Q: What does rev-vdW-DF2//r²SCAN+rVV10 give for the reaction N-H* + SiH(NMe2)3 → N-SiH(NMe2)2* + HNMe2 (first ligand exchange) on α-cristobalite SiO$_{2}$(101) functionalized with 4.9 NH$_{2}$ groups per square nanometer (1.63 nm² cell) (remark: not checked against measurements; the surface is metastable, as it has a lower form)?
A: The adsorption energy E$_{ads}$ of the reactant (negative = exothermic) is -0.77 eV, the ΔE from infinitely separated reactants to infinitely separated products is -0.29 eV, the reaction energy ΔE at the best site sampled, with reactants and products at infinite separation is -0.44 eV, the energy of the adsorbed products relative to the separated reactants, prior to desorption is -0.74 eV and the E$_{des}$ of the gas-phase product is 0.44 eV.

Task: estimate the r²SCAN+rVV10 result for the etch step (*Si)2SiF2 + Br2(g) → (*Si)SiBrF2 + *SiBr (Br2 breaking the Si-Si back bond; once the site has reacted with 1 F2) on dimerized Si(100)-(2×1) with one terminal Si-F bond per dimer atom (1.18 nm² cell) (remark: not checked against measurements).
Answer: adsorption energy E$_{ads}$ before reaction (negative = exothermic) -0.27 eV, product energy relative to the separated reactants -1.43 eV and reaction energy at the most favourable site found (product relative to separated reactants) -1.58 eV

Task: estimate the r²SCAN+rVV10 result for the reaction Ge-H* + WF6 → Ge-WF5* + HF (ligand exchange on a hydrogen-ended surface) on Ge(111):H with one H bonded to each outermost Ge (1.25 nm² cell) (remark: not checked against measurements).
Answer: E$_{ads}$ before reaction (negative = bound) -0.25 eV, reaction energy after desorption of the gaseous product, relative to the separated reactants 0.91 eV, ΔE$_{rxn}$ from the separated reactants to the adsorbed products, prior to desorption 0.73 eV and desorption energy of the gas-phase product 0.18 eV